First-principles data

Q: What does DFT (PBEsol) give for LaAgPb5 (P4/mmm) (biaxially strained by +1.5% in the (001) plane)?
A: The lattice constant a is 5.073 Å, the lattice constant c is 7.874 Å, the density is 10.51 g/cm³, the mean distance to the nearest neighbour is 3.132 Å, the shortest distance from La to its first shell of neighbours is 3.434 Å and the longest distance from La to its first shell of neighbours is 3.937 Å.